Computed values

Formula & Method & Remark & Δ$_r$E for separately adsorbed species [eV] \\
\hline
reaction SiCl$_3$(a) → SiCl$_2$(a) + Cl(a) on PtSi(011), Si termination, b < a < c axis convention & optB88-vdW//rev-vdW-DF2 & not checked against measurements & -0.31 \\